{"compound": "TmTl(100) surface", "space_group": "Pm-3m, no. 221", "system": "Tl-terminated, with Tm beneath and, on the other side, Tm-terminated, with Tl beneath", "method": "r2SCAN", "mean surface energy [J/m²]": 1.15, "mean tensile surface stress averaged over directions [N/m]": 0.6}
{"compound": "Ga2TeS2", "space_group": "Cc, no. 9", "system": "Co-for-Ga substitution (Co(Ga)), Wyckoff site 4a, x = 0, y = 0.07, z = 0", "method": "HSE06", "transition level above valence band (0/-1) [eV]": 0.48, "transition level below conduction band (0/-1) [eV]": 2.05}
{"compound": "Ba2Au", "space_group": "C2/m, no. 12", "method": "r2SCAN+rVV10", "nearest neighbours (Ba–Au) [Å]": 3.31}
{"compound": "β-Ga2O3", "system": "Sn–O defect pair (Sn(Ga)–O(i))", "method": "r2SCAN", "metastable transition level above valence band (0/-1) [eV]": 1.68}
{"compound": "2H-WSe2", "space_group": "P63/mmc, no. 194", "system": "Mo–vacancy defect pair (Mo(W)–Va(W))", "method": "HSE06", "binding energy (positive if they attract) (Fermi level at the valence band's top) [eV]": 0.01, "binding energy (positive if they attract) (Fermi level at mid-gap) [eV]": 0.03, "binding energy (positive if they attract) (Fermi level at the conduction band's bottom) [eV]": 0.10, "binding energy (positive if they attract) (between neutral defects) [eV]": 0.01}
{"compound": "HfMoSi(100) surface", "space_group": "Pnma, no. 62", "system": "Si-terminated, with Mo beneath", "method": "r2SCAN", "outer atoms move out from slab middle (Si) [Å]": -0.06}
{"compound": "monoclinic Ga2Se3", "system": "Ce-for-Ga substitution (Ce(Ga)), 4a (0.03, 0.25, 0.5), allowed μi giving the lowest defect ΔHf", "method": "r2SCAN with HSE06 band edges", "formation energy with Fermi level at valence band top (charge +1) [eV]": 1.37, "formation energy with Fermi level at valence band top (charge 0) [eV]": 1.86, "formation energy with Fermi level at valence band top (charge -1) [eV]": 4.18, "formation energy with Fermi level at valence band top (charge -2) [eV]": 6.33}
{"compound": "Ag3Sn(011) surface", "space_group": "Imm2, no. 44", "system": "Ag-terminated, with Ag and Sn beneath", "method": "r2SCAN", "work function [eV]": 4.39}
{"compound": "FeTa2Se6", "space_group": "C2/m, no. 12", "method": "r2SCAN+rVV10", "exfoliation energy [meV/Å²]": 21.5, "exfoliation energy [meV/atom]": 75, "layer states at Fermi level [per eV per atom]": 0.18, "layer band overlap [eV]": 0.55, "layer work function [eV]": 5.13}
{"compound": "D022 TiAl3", "space_group": "I4/mmm, no. 139", "system": "dilute Te dopant", "method": "r2SCAN", "remark": "it replaces Al; with a chemical potential of -0.31 eV for the replaced atom", "heat of solution from its element [eV]": 0.37}
{"compound": "wurtzite AlN", "space_group": "P63mc, no. 186", "system": "B–Hf defect pair (B(Al)–Hf(Al))", "method": "r2SCAN", "lowest energy found relative to the nearest pair (charge +1, 4.37 Å apart) [eV]": 0.14}
{"compound": "C10H10Na2O8S2", "space_group": "P21/c, no. 14", "system": "Cl-for-O substitution (Cl(O)), 4e site (0.09, 0.08, 0.8), in equilibrium with the decomposition products of the host", "method": "r2SCAN+rVV10 with HSE06 band edges", "remark": "further charges may be stable", "formation energy with Fermi level in mid gap [eV]": 2.13}
{"compound": "CsAsSe2", "space_group": "Pbca, no. 61", "system": "Sn-for-As substitution (Sn(As))", "method": "r2SCAN+rVV10 with HSE06 band edges", "remark": "further charges may be stable", "unpaired electrons (charge 0)": 1, "unpaired electrons (charge -1)": 0.00}
{"compound": "wurtzite-stannite Cu2ZnGeS4", "space_group": "Pmn21", "system": "Al on Ge's site, in the growth that favours it most", "method": "r2SCAN with HSE06 band edges", "formation energy with Fermi level in mid gap [eV]": 0.17}
{"compound": "Ba3TiS5", "space_group": "I4/mcm, no. 140", "system": "Al-for-Ti substitution (Al(Ti))", "method": "r2SCAN+rVV10 with HSE06 band edges", "remark": "further charges may be stable", "zero phonon line (electron capture at charge 0) [eV]": 1.98, "relaxation energy (electron capture at charge 0) [eV]": 0.53, "mean phonon energy (electron capture at charge 0) [meV]": 23, "lower bound on the Huang Rhys factor (electron capture at charge 0)": 23.2, "classical barrier to nonradiative capture (electron capture at charge 0) [eV]": 0.99, "emission peak if radiative (electron capture at charge 0) [eV]": 1.45}
{"compound": "YMo6Te8", "space_group": "R-3", "system": "neutral Te vacancy, site 6c at 0 0 0.24, Te-rich", "method": "r2SCAN+rVV10", "formation energy [eV]": 2.39}